We ran PBE on orthorhombic Ta₃Ru₂IrB₃ (space group Pmma) and found that its modulus of elasticity in shear is 140.4 GPa and its Young's modulus is 363 GPa.